Simulation summary

ZnYAsO (R-3m, No. 166) was studied in HSE, where its ΔE$_{f}$ equals -1.97 eV per atom.
Sr$_{4}$SbAs (Cmcm, No. 63) was studied in HSE, where its ΔE$_{f}$ equals -0.96 eV per atom.
Within r²SCAN, Al$_{3}$Zr$_{4}$ (P6/mmm, No. 191) is found to have a ΔE$_{f}$ of -0.52 eV per atom.
Ga$_{2}$Cu$_{2}$SeS$_{3}$ (C2, No. 5) was studied in HSE, where its ΔE$_{f}$ equals -0.71 eV per atom.
InY$_{3}$S$_{6}$ (R3, No. 146) was studied in MACE-MPA-0 (machine-learned potential), where its ΔE$_{f}$ equals -1.67 eV per atom.
Hg3CdS2Se2 (Cmm2) was studied in HSE, where its ΔE$_{f}$ equals -0.38 eV per atom.
Ir$_{4}$GeSi (P4/mmm, No. 123) was studied in MACE-MPA-0 (machine-learned potential), where its ΔE$_{f}$ equals -0.28 eV per atom.
In$_{2}$Au$_{3}$Zr$_{2}$ (R-3m, No. 166) was studied in GGA-PBEsol, where its ΔE$_{f}$ equals -0.37 eV per atom.
Within PET-OMAD-S (machine-learned potential), PbCaC$_{4}$N$_{4}$S$_{4}$ (C2, No. 5) is found to have a ΔE$_{f}$ of -0.16 eV per atom.
Within DFT-LDA, PdPt$_{2}$Ni (P4/mmm, No. 123) (remark: doubtful) is found to have a ΔE$_{f}$ of -0.06 eV per atom.
AlYCO (R-3m, No. 166) was studied in DFT-LDA (remark: doubtful: it includes the strain energy of another functional's geometry), where its ΔE$_{f}$ equals -1.86 eV per atom.
Within r²SCAN, Zn$_{2}$Mg$_{3}$SeTe$_{4}$ (R3m, No. 160) is found to have a ΔE$_{f}$ of -0.87 eV per atom.
Within PET-OMat-S (machine-learned potential), CaSrNI (P-3m1, No. 164) is found to have a ΔE$_{f}$ of -1.20 eV per atom.
InBiSb$_{2}$Se$_{6}$ (Imm2, No. 44) was studied in rVV10 (remark: doubtful: it includes the strain energy of another functional's geometry), where its ΔE$_{f}$ equals -0.15 eV per atom.
Within GGA-PBEsol, AlPt$_{2}$Lu$_{2}$ (Immm, No. 71) is found to have a ΔE$_{f}$ of -1.13 eV per atom.
AgZn2InO4 (I-42m) was studied in r2SCAN+D4, where its ΔE$_{f}$ equals -1.31 eV per atom.
Within MACE-MPA-0 (machine-learned potential), In$_{2}$AuNb (P4/mmm, No. 123) is found to have a ΔE$_{f}$ of -0.06 eV per atom.
Mg2PdAl (P63/mmc) was studied in GGA-PBEsol, where its ΔE$_{f}$ equals -0.50 eV per atom.
CuMo$_{3}$Ti$_{4}$ (Pmmm, No. 47) was studied in DFT-LDA (remark: doubtful: it includes the strain energy of another functional's geometry), where its ΔE$_{f}$ equals -0.10 eV per atom.
AlRu$_{2}$Sc$_{3}$ (P4/mmm, No. 123) was studied in GGA-PBEsol, where its ΔE$_{f}$ equals -0.56 eV per atom.
Within MS-B86bl, Mo4SSe5Te2 (Pm) (remark: doubtful: it includes the strain energy of another functional's geometry) is found to have a ΔE$_{f}$ of -0.52 eV per atom.
Within r²SCAN, Ca3MgO (Pm-3m) is found to have a ΔE$_{f}$ of -1.24 eV per atom.
HgGa4As4S (R3m) was studied in MACE-MPA-0 (machine-learned potential), where its ΔE$_{f}$ equals -0.32 eV per atom.
Br$_{3}$F (Cmc2$_{1}$, No. 36) was studied in PBEsol+D3, where its ΔE$_{f}$ equals -0.68 eV per atom.